Calculated properties

PET-OMat-S (machine-learned potential) gives Sr2GaAl2Ge (Pmm2) (+1.5% biaxial strain in the (100) plane) a mean atomic volume of 27.1 Å3/atom.
PET-MAD-S 1.6 (machine-learned potential) predicts that hexagonal HfMo2N3 (P-6m2) has a mean atomic volume of 10.6 Å3/atom.
SevenNet-0 (machine-learned potential) gives rhombohedral ScNbC2 (R-3m) (biaxial ε∥ = -0.5%, (0001) plane) a mean atomic volume of 12.1 Å3/atom.
rigid-ion Morse (force field) gives tetragonal BaSr2Sn3O9 (P4/mmm) (biaxial ε∥ = -0.8%, (001) plane) a mean atomic volume of 13.5 Å3/atom.